Calculated properties

Crystal, Space group, Theory, Bulk modulus B [GPa], expt.
intermetallic Mg2YIr2, #139, DFT-PBEsol, 105, -
Mg4AuCu, I422, DFT-PBEsol, 65, -
BaHfAs2, R-3m, rev-vdW-DF2, 67, -
AuGaSSe, #186, HSE06+D3(BJ), 32, -
Na5NCl2, #166, PET-MAD-S 1.6 (machine-learned potential), 25, -
VCo3Ga2, P4/mmm, hybrid DFT (HSE06), 222, -
BaCaLa2Rh, P4/mmm, DFT-PBEsol, 33, -
intermetallic RhIn2, #140, MACE-MPA-0 (machine-learned potential), 72, -
CoAl4, I4/mmm, PET-OMAD-S (machine-learned potential), 100, -
hcp Fe, #194, DFT (LDA), 350, "Fe (α, Im-3m): bulk modulus 170 GPa"
AlInPSb, #8, SevenNet-l3i5 (machine-learned potential), 54, -
Hf2ZrS4Se2, #156, SevenNet-l3i5+D3(BJ) (machine-learned potential), 43, -
beryllium cadmium zinc telluride (BeCd2Zn5Te8), #160, DFT-PBEsol, 48, -
potassium indium oxide (KInO2), #164, DFT-PBEsol, 92, -
TaNb4N5, P-6m2, DFT-PBEsol, 343, -
strontium calcium silver arsenide (SrCaAgAs), #216, DFT-PBEsol, 46, -